First-principles data

Q: What does CCSD(T) with measured sublimation enthalpies give for the reaction Ru(EtCp)(dmpd)(g) + 14 (CH3)2NNH2(g) → Ru(s) + 14 CH3NCH2(g) + 14 HCN(g) + 24 H2(g) (dmpd: 2,4-dimethylpentadienyl)?
A: The ΔHr at 298 K is 17.40 eV.

Task: estimate the CCSD(T) with measured sublimation enthalpies result for the reaction MoH2Cp2(g) + 5 N2H4(g) → Mo(s) + 10 HCN(g) + 11 H2(g).
Answer: ΔHr at 298 K 5.69 eV